DFT-r2SCAN run on PdLa4O7 [C2/m, monoclinic], uniaxial [100] strain of -1.5% finished: hole mass (harmonic mean over directions) = 1.995 m_e, energy relative to the unstrained cell = 1.876 meV/atom, uniaxial stress, positive in tension = -2.544 GPa
DFT-r2SCAN run on ordered Mg0.5Zn0.5Ag2SiS4 [Amm2, orthorhombic] (remark: doubtful) finished: hole mass (harmonic mean over directions) = 1.150 m_e
DFT-r2SCAN run on In2AlGaSe6 [P1], +1.5% uniaxial strain along [001] (remark: doubtful) finished: hole mass (harmonic mean over directions) = 0.470 m_e
mTASK run on ZrMo2S8 [P-3m1] finished: hole mass (harmonic mean over directions) = 0.781 m_e
r²SCAN+D3(BJ) run on C2H6Hg2O6S2 [C2/c, monoclinic], pressure: 6 GPa finished: hole mass (harmonic mean over directions) = 1.647 m_e
DFT-r2SCAN run on NbGaO4 [C2/m, monoclinic], uniaxial [100] strain of +1.5% (remark: doubtful) finished: hole mass (harmonic mean over directions) = 2.423 m_e
HSE06+D3 run on C2H8N2 [P21/c, monoclinic] (remark: doubtful) finished: hole mass (harmonic mean over directions) = 1.480 m_e
DFT-PBEsol run on ordered Mg0.25Cd0.75Te [P-4m2, tetragonal] finished: hole mass (harmonic mean over directions) = 0.210 m_e, shear modulus (Hill average) = 13.44 GPa, Young's modulus (Hill average) = 36.27 GPa, elastic constant C11 = 62.56 GPa, elastic constant C12 = 24.19 GPa